Simulation summary

When BaTaNO2 (space group P4mm, No. 99) is calculated with DFT-LDA, the average electron effective mass is 0.42 m_e.
We ran hybrid DFT (HSE06) on PdAlO2 (space group R-3m, No. 166) and found that its density of states within about 0.2 eV of the Fermi energy is 0.074 states/eV per atom, its G_VRH is 108.4 GPa, its VRH Young's modulus is 277.2 GPa, its single-crystal elastic constant C11 is 355.0 GPa, its single-crystal elastic constant C12 is 107.6 GPa and its single-crystal elastic constant C13 is 82.51 GPa.
When Cs2SnTeO6 (space group R3, No. 146) is calculated with r2SCAN+D3(BJ) (remark: doubtful), the hole effective mass (harmonic mean over directions) is 6.844 m_e.
When SrMgAgSn2 (space group I-4m2, No. 119) (uniaxially strained by +1.5% along [001]) is calculated with AM05, the mean atomic volume is 26.1 Å3/atom.